Task: estimate the DFT (PBEsol) result for the band of the C-H stretch of CH3 bonded to Al and Hf (the higher in wavenumber of 2 such; one mode per cell) at the reacting site after the step O-H* + AlMe3 → O-AlMe2* + CH4 on hydroxylated m-HfO₂(1̄11) with 2.3 terminal and 2.3 bridging OH groups per nm² (cell area 1.3 nm²) (remark: such values missed their lab check in r2SCAN+rVV10; the product may have lower forms).
Answer: harmonic wavenumber 2946 cm-1

Task: estimate the r2SCAN-D4//ωB97X-D3(BJ) result for GaH₂(CH₃) + BH₃ → GaH₃ + BH₂CH₃ (gas-phase ligand exchange) (remark: not checked against measurements).
Answer: reaction enthalpy at 298 K -26.0 kJ/mol

Task: estimate the hybrid DFT (HSE06) result for a gold-on-germanium substitution (AuGe) in rutile GeO₂ [P4₂/mnm, no. 136] (lowest-energy configuration for each charge state) (remark: not checked against measurements).
Answer: relaxation volume (charge -1, Fermi level at the valence band top) 11.9 Å³ and relaxation volume (charge -1, Fermi level at the conduction band bottom) 3.5 Å³

Q: What does DFT (r2SCAN) give for the recoil ejection of ZnCl from the surface of initially bare amorphous InGaZnO4, then modified (O replaced by 2 Cl: 0.9 per nm²) (kick along the outward normal to the group ZnCl as a whole with ligands that it shared with its neighbours, which has 2 Zn-O, 1 Zn-Cl and 1 Cl-Zn bonds to the surface and whose Zn lies 1.37 Å below the highest atom, 1.16 nm² cell at 0 K) (remark: a learned potential made the glass)?
A: The mean Bader charge of the Cl bonded to it (before the kick) is -0.61 e, the mean Bader charge of the O bonded to it (before the kick) is -1.27 e and the mean Bader charge of the Zn bonded to it (before the kick) is 1.26 e.